First-principles data

CrC3N3H6S6 (R-3) / r2SCAN+rVV10 shifted to the HSE06 gap / long-wavelength refractive index 2.03 / high-frequency dielectric constant ε∞ 4.12 / optical constant n at 589 nm 2.12 / optical birefringence (λ → ∞) 0.019 / double refraction for 589 nm light 0.016 / Abbe number (νd) 16
CsKCl6 (P2/m) / r2SCAN+rVV10 shifted to the HSE06 gap / long-wavelength refractive index 1.96 / high-frequency dielectric constant ε∞ 3.86 / optical constant n at 589 nm 2.06 / optical birefringence (λ → ∞) 0.938 / double refraction for 589 nm light 1.120 / direct-transition absorption onset at α = 1 × 10⁴ cm⁻¹ 3.74 eV
Sr4GeAs4 (P42/nmc) / r2SCAN+rVV10 shifted to the HSE06 gap / long-wavelength refractive index 2.97 / high-frequency dielectric constant ε∞ 8.83 / optical constant n at 589 nm 3.45 / optical birefringence (λ → ∞) 0.048 / double refraction for 589 nm light 0.014 / direct-transition absorption onset at α = 1 × 10⁴ cm⁻¹ 1.30 eV
RuAg2SrCl8 (P-1) / r2SCAN+rVV10 shifted to the HSE06 gap / long-wavelength refractive index 2.46 / high-frequency dielectric constant ε∞ 6.05 / optical constant n at 589 nm 2.01 / optical birefringence (λ → ∞) 0.437 / double refraction for 589 nm light 0.569 / direct-transition absorption onset at α = 1 × 10⁴ cm⁻¹ 1.20 eV
Rb4Au2BiSb (Amm2) / r2SCAN+rVV10 shifted to the HSE06 gap / long-wavelength refractive index 2.75 / high-frequency dielectric constant ε∞ 7.54 / optical constant n at 589 nm 3.76 / optical birefringence (λ → ∞) 0.594 / double refraction for 589 nm light 1.178 / direct-transition absorption onset at α = 1 × 10⁴ cm⁻¹ 2.00 eV
C12H14N2O4Zn (P-1) / r2SCAN+rVV10 shifted to the HSE06 gap / long-wavelength refractive index 1.86 / high-frequency dielectric constant ε∞ 3.45 / optical constant n at 589 nm 2.06 / optical birefringence (λ → ∞) 0.649 / double refraction for 589 nm light 1.051 / direct-transition absorption onset at α = 1 × 10⁴ cm⁻¹ 2.57 eV
GaPdAgO4 (Imma) / r2SCAN shifted to the HSE06 gap / long-wavelength refractive index 2.86 / high-frequency dielectric constant ε∞ 8.21 / optical constant n at 589 nm 3.71 / optical birefringence (λ → ∞) 0.120 / double refraction for 589 nm light 0.473 / direct-transition absorption onset at α = 1 × 10⁴ cm⁻¹ 1.76 eV
C2H6AlCl3Te (Pbcm) / r2SCAN+rVV10 shifted to the HSE06 gap / long-wavelength refractive index 1.74 / high-frequency dielectric constant ε∞ 3.04 / optical constant n at 589 nm 1.78 / optical birefringence (λ → ∞) 0.036 / double refraction for 589 nm light 0.035 / Abbe number (νd) 35
Bi3AgSe5 (C2/m) / r2SCAN shifted to the HSE06 gap + spin-orbit coupling / long-wavelength refractive index 4.74 / high-frequency dielectric constant ε∞ 22.4 / optical constant n at 589 nm 4.93 / optical birefringence (λ → ∞) 0.450 / double refraction for 589 nm light 0.681 / direct-transition absorption onset at α = 1 × 10⁴ cm⁻¹ 0.47 eV
Cu2KCs3F9 (P-3m1) / r2SCAN shifted to the HSE06 gap / long-wavelength refractive index 2.37 / high-frequency dielectric constant ε∞ 5.61 / optical constant n at 589 nm 1.69 / optical birefringence (λ → ∞) 1.541 / double refraction for 589 nm light 1.391 / direct-transition absorption onset at α = 1 × 10⁴ cm⁻¹ 0.92 eV
C5H7N2O3PZn (P21/c) / r2SCAN+rVV10 shifted to the HSE06 gap / long-wavelength refractive index 1.75 / high-frequency dielectric constant ε∞ 3.06 / optical constant n at 589 nm 1.79 / optical birefringence (λ → ∞) 0.262 / double refraction for 589 nm light 0.300 / Abbe number (νd) 23
Na3Ni2SnO6 (P-1) / r2SCAN+U shifted to the HSE06 gap / long-wavelength refractive index 2.09 / high-frequency dielectric constant ε∞ 4.35 / optical constant n at 589 nm 2.82 / optical birefringence (λ → ∞) 0.491 / double refraction for 589 nm light 1.701 / direct-transition absorption onset at α = 1 × 10⁴ cm⁻¹ 2.11 eV